DFT results

Crystal; Space group; Functional; Remark; Result; measured
GdThAs2; R-3m; r2SCAN+rVV10; -; mean atomic volume 26.0 Å3/atom; -
RbHgCl3; C2/m; r2SCAN+rVV10; -; "Bader partial charge averaged over Rb sites 0.87 e; Bader partial charge averaged over Hg sites 0.89 e; Bader partial charge averaged over Cl sites -0.59 e"; -
RaZrO3; Pm-3m; HSE06 hybrid DFT; -; "calculated minimum direct band gap 4.84 eV; calculated E_gap with SO coupling 4.65 eV; calculated direct gap E_g,dir with spin-orbit coupling included 4.68 eV"; -
NiPtCuGa; Pmmm; r2SCAN meta-GGA; -; DOS(E_F) (with SOC) 0.29 per eV per atom; -
C14H12ClIN2O3; P-1; r2SCAN+rVV10; -; splitting of the top two valence bands 0.06 eV; -
Na2Li2NpO4; C2/m; r2SCAN shifted to the HSE06 gap; -; "RI at 589 nm (vibration direction 22° from a) 1.73; RI at 589 nm (59° from the c axis) 1.84; refractive index at 589 nm nearly normal to the ac plane 1.84"; -
La2Pd2Sn; Immm; r2SCAN meta-GGA; -; "zz component of the La electric-field-gradient tensor in its principal axis system -6.56 ×10²¹ V/m²; asymmetry parameter η of the La EFG tensor 0.82; La NQCC (absolute value) 32.7 MHz; highest-frequency La NQR line 6.50 MHz; zz component of the Pd electric-field-gradient tensor in its principal axis system 18.6 ×10²¹ V/m²; asymmetry parameter η of the Pd EFG tensor 0.09"; -
MgTiV(PO4)3; Cc; r2SCAN+U; -; m(V) 1.49 μ_B; -
Ba3In2Ga4; P3m1; r2SCAN meta-GGA; -; "ρλ figure of merit along the worst transport axis 197 ×10⁻¹⁶ Ω m²; spin polarisation of the current 2 %"; -
Rh8SbTe2; Immm; r2SCAN meta-GGA; -; DOS(E_F) (with SOC) 0.86 per eV per atom; -
Sr2BiRuO6; C2/m; HSE06 hybrid DFT; -; calculated energy band gap 1.28 eV; -
KAl3(SO4)2(OH)6; R-3m; r2SCAN meta-GGA; -; "G 52.2 GPa; E-modulus 123 GPa; Poisson's coefficient ν 0.18; volumetric mass density 2.83 g/cm³; bulk modulus B 55.6 GPa; universal anisotropy index (5G_V/G_R + K_V/K_R − 6) 0.96"; density = 2.822 g/cm³ (alunite, 298 K, X-ray)
Pd12Au3Sn; P4/mmm; r2SCAN meta-GGA; -; "Pd 4d orbital occupancy per atom 9.3; occupied Pd 4d band center relative to the Fermi level -2.36 eV; Au 5d orbital occupancy per atom 9.7; occupied Au 5d band center relative to the Fermi level -3.99 eV; Sn 5s orbital occupancy per atom 1.3; occupied Sn 5s band center relative to the Fermi level -8.17 eV"; -
MnCuZn6; P4/mmm; r2SCAN meta-GGA; -; K_0 106 GPa; -
K4TiS4; P42/nmc; r2SCAN+rVV10; -; m_e* 8.00 mₑ; -
AuZnSb; F-43m; r2SCAN meta-GGA; -; "minimum Au–Sb interatomic distance 2.76 Å; minimum Au–Zn interatomic distance 2.76 Å"; -
Sr5Ca5Mg2; C2/m; r2SCAN meta-GGA; -; DOS at E_F 1.15 per eV per atom; -
Ba2Mg2Zn15; R-3m; r2SCAN meta-GGA; -; DOS at E_F 0.39 per eV per atom; -
MnNiRuAl; F-43m; r2SCAN meta-GGA; metallic, and in good metals electrons carry most of the heat; "bulk/shear modulus ratio 1.83; longitudinal speed of sound 6.48 km/s; transverse acoustic velocity 3.64 km/s; Debye-averaged speed of sound 4.05 km/s; characteristic Debye temperature Θ 517 K; minimum phonon thermal conductivity 1.4 W/m-K"; -
YPt2Ga3; C2/m; r2SCAN meta-GGA; -; "Ga 4p orbital occupancy per atom 2.2; occupied Ga 4p band center relative to the Fermi level -3.82 eV"; -
FeNi3Pd6; P21/m; r2SCAN meta-GGA; -; "ρλ figure of merit along the worst transport axis 15.3 ×10⁻¹⁶ Ω m²; spin polarisation of the current 80 %"; -
Ba2CuWO6; I4/mmm; r2SCAN+U; -; "minimum W–O interatomic distance 1.91 Å; minimum Cu–O interatomic distance 2.00 Å; minimum Ba–O interatomic distance 2.79 Å"; -
FeCo5Al4; P4/mmm; r2SCAN meta-GGA; -; "interband part of Im ε(ω) at a photon energy of 3 eV 13; interband part of Im ε(ω) at a photon energy of 5 eV 8.6"; -
Sc3MgZr4; P-1; r2SCAN meta-GGA; -; "Bader partial charge averaged over Sc sites 0.83 e; Bader partial charge averaged over Mg sites 0.76 e; Bader partial charge averaged over Zr sites -0.81 e"; -